With r²SCAN+rVV10, we obtain for wurtzite AlN co-doped with In (16.7% of cation sites) and Gd (16.7% of cation sites) (stress-free, one quasi-random Al32In8Gd8N48 cell, lowest unconstrained path found for polarization reversal in 48 formula units) (remark: 4f levels left out) a transition-state cell volume normalised by the number of cation sites of 25.25 Å^3, a lattice parameter ratio c/a of the transition-state structure of 1.623 and a theoretical band-gap energy (at the transition state) of 2.44 eV.
With r²SCAN+rVV10, we obtain for wurtzite AlN co-doped with Be (25% of cation sites) and Sn (25% of cation sites) (stress-free, one quasi-random Al24Be12Sn12N48 cell, uniform polarization reversal through the layered hexagonal structure) a transition-state cell volume normalised by the number of cation sites of 21.16 Å^3, a lattice parameter ratio c/a of the transition-state structure of 1.408 and a theoretical band-gap energy (at the transition state) of 0.81 eV.